Computed values

clean germanium (100) surface with p(2×2) dimer buckling, band of the C-C stretch of CH3 bonded to C (mixed with the N-C stretch of CH3 bonded to N; the 2nd highest in wavenumber of 3 such; 2 modes per cell) at the reacting site after the step Hf(NEtMe)4 → Hf(NEtMe)3* + NEtMe*, 1.3 nm² per periodic cell by r2SCAN+rVV10 (remark: the product may have lower forms) -> avg. bond length (stretching bonds) 1.521 Å, bond-parallel Cartesian force constant k_∥ between the two bonded atoms 18.4 eV/Å², relative contribution of the named vibration to the band 43 %
C (carbon) in Fd-3m, aluminum on a lattice site complexed with a hydrogen interstitial defect, N↑ − N↓ equivalent to 0 μB at q = 0 and 1 μB at q = -1 by HSE06 (remark: the pair isn't bound at some charges; from an extrapolated curve; such values missed their lab check) -> lattice relaxation energy in charge state -1, starting from the relaxed structure of charge state 0 2.71 eV
ZnInGaO4 (IGZO) in R3m, arsenic substitutional on oxygen, defects of charge -1 on oxygen sites surrounded by 1 Ga and 3 Zn, ordered structural model, phonon scattering by carriers ignored, mean over crystal directions by r2SCAN + T-matrix and Boltzmann transport (remark: this method missed its lab check on dopants that give free carriers; the defect's scattering is probably a little low; the change in the bonds probably reaches beyond the atoms calculated; the real, disordered material conducts heat much less well) -> critical defect concentration for a 10% drop in κ_L at room temperature 1.7e+19 per cm³, critical defect concentration for a 50% drop in κ_L at room temperature 4.5e+20 per cm³
cubic yttrium sesquioxide in Ia-3, hydrogen interstitial defect, total magnetic moment 1 μB for q = 0 and 0 μB for q = -1, metastable configuration at q = 0 by r2SCAN + one-dimensional multiphonon theory with HSE06 coupling (remark: one charge is never the lowest (negative U); such values missed their lab check badly, and real capture can be far faster) -> σ_n (direct multiphonon, 300 K, q = 0) 9.1e-23 cm²
amorphous In-Ga-Zn oxide (In:Ga:Zn = 3:2:1), O atom (neighbours Ga at 1.83 Å (which has 4 O), Zn at 2.00 Å (5 O), In at 2.38 Å (6 O), In at 2.38 Å (5 O); 2.33 Å from the defect) at an O vacancy (charge +2; the missing O was bonded to 1 In, 1 Ga and 2 Zn; nearest metals Ga at 2.3 Å, Zn at 2.3 Å, Zn at 2.5 Å, In at 2.6 Å and Zn at 3.1 Å), 1 eV broadening, energy scale calibrated to ZnO's measured peak by r2SCAN with half a core hole (remark: such values missed their lab check; a learned potential made the glass) -> O K-edge absorption threshold (taken at a cross-section of 0.25 Mb) 532.11 eV, O K-edge absorption centroid position in the 528–548 eV window 538.49 eV, location of the 1st of 4 maxima in the O K-edge absorption cross-section 534.2 eV, O K-edge XAS peak position (peak 2 of 4) 536.3 eV, O K-edge XANES peak position (peak 3 of 4) 539.5 eV, X-ray absorption peak energy E_p (O K edge, 4th of 4 peaks) 542.9 eV
amorphous In-Ga oxide (In:Ga = 1:1), Ga atom (bonded to 4 O; 2.98 Å from the defect) at an O vacancy holding two H (charge 0; as two H on metals; the missing O was bonded to 3 Ga; nearest metals Ga at 1.6 Å, Ga at 2.1 Å, Ga at 2.4 Å, In at 3.3 Å and Ga at 3.4 Å) by r2SCAN (remark: not checked against measurements; a learned potential made the glass; includes a lasting rearrangement of the glass; with the core hole its sign may differ) -> ΔE_B(Ga 1s, initial state) with respect to the pristine-film Ga average 0.32 eV, Ga 1s binding energy shift without final-state effects, relative to the same atom in the absence of the defect -0.15 eV
tetragonal (P42/nmc) HfO2 with Ca on 3.12% of the cation sites and W on 3.12% of the cation sites, stress-free, one quasi-random Hf30CaWO64 cell by PBEsol (remark: not checked against measurements; the tetragonal cell is distorted, and is tetragonal only on average) -> average ion-clamped dielectric constant ε_∞ 5.20
protolytic elimination of HF from Rh(OH)2F4 + H2O to form Rh(OH)3F3 in the gas phase by transition-state theory with Eckart tunneling on PBE0-D3(BJ)//ωB97X-D3(BJ) (remark: the same calculation in ωB97M-V missed its lab check on rates) -> log10 rate constant (cm3 molecule-1 s-1, 100 °C, high-P limit) -21.4, log10 rate constant (cm3 molecule-1 s-1, 200 °C, high-P limit) -19.7, log10 rate constant (cm3 molecule-1 s-1, 300 °C, high-P limit) -18.5, log10 rate constant (cm3 molecule-1 s-1, 400 °C, high-P limit) -17.6
ferroelectric orthorhombic hafnium(IV) oxide, titanium substitutional on hafnium complexed with a hydrogen interstitial defect, charge 0, spin 1/2, about C1 symmetry, nucleus: Hf with 7 O at 2.03 to 2.23 Å, 3.89 Å from the atom with the most spin by HSE06 (remark: hardly checked against measurements for such a metal; the electron may be partly the host's own; the isotropic part lacks core polarization) -> isotropic hyperfine coupling constant of ¹⁷⁷Hf 3.91 MHz, ¹⁷⁷Hf anisotropic hyperfine parameter b (A∥ = a + 2b) 0.30 MHz
corundum (aluminum(III) oxide), calcium substitutional on aluminum complexed with a fluorine substitutional on oxygen, charge +1, spin 1/2, about C1 symmetry, nucleus: Al with 6 O at 1.80 to 2.17 Å, 2.17 Å from the atom with the most spin by r2SCAN on HSE06 geometries (remark: the isotropic part lacks core polarization) -> ²⁷Al Fermi contact coupling A_iso -18.0 MHz, ²⁷Al dipolar hyperfine coupling b (A_∥ = a_iso + 2b) 0.32 MHz
polar Pca2₁ phase of HfO2 with 6.25 cat.% Sc and 6.25 cat.% P, cell and ions relaxed to zero stress, single Hf28Sc2P2O64 SQS cell by r2SCAN+rVV10 -> volume per cation 33.20 Å3, mean polar shift of the anions from ideal fluorite positions 0.213 Å
interstitial H in amorphous In-Ga-O with an In/Ga atomic ratio of 1/5, avg. over sites by HISS + transition-state theory with r2SCAN prefactors (remark: a learned potential made the glass; not checked against measurements; a larger cell would probably lower r2SCAN's barrier at some sites) -> log10 hopping rate [s⁻¹], metal-bound H to OH, lowest-E_a hop, charge state -1, 100 °C -4.3, log10 hopping rate [s⁻¹], metal-bound H to OH, lowest-E_a hop, charge state -1, 250 °C 0.8